First-principles data

r2SCAN+U+rVV10 gives strontium nickelate in C2/c a magnetic moment of 0.00 μB per atom.

r2SCAN+U predicts that the (11-23) surface plane of Cu2Ta4O11 in R-3c (remark: perhaps lowered by a distortion) has a specific surface energy of 1.03 J/m².

hybrid DFT (HSE06) gives tristrontium uranate in P2_1/c a calculated band gap of 4.13 eV.

DFT (r2SCAN) predicts that V5MoGe2 in Amm2 has a magnetic moment of 0.33 μB per atom.

DFT (r2SCAN) predicts that the (1 1 8) surface plane of Ba2Ca2Zn3As3F5 in P4/nmm has a specific surface energy of 0.65 J/m².

DFT (r2SCAN) predicts that LiCaMgSbTe in P3m1 has an elastic shear modulus of 26 GPa and an E of 64 GPa.

r2SCAN, quasi-harmonic to first order gives CaPd2As2 in I4/mmm a mean linear thermal expansion coefficient at room temperature from r2SCAN of 17.2 ppm/K, a r²SCAN mean coefficient of linear thermal expansion (CLTE) between 300 and 1000 K of 17.8 ppm/K, a mode-averaged Grüneisen parameter at room temperature calculated with the r²SCAN functional of 2.30 and a r2SCAN thermal pressure coefficient at room temperature of 4.89 MPa/K.

DFT (r2SCAN) predicts that Sc3Al8Ge in Pmmm has a bulk modulus of 91 GPa.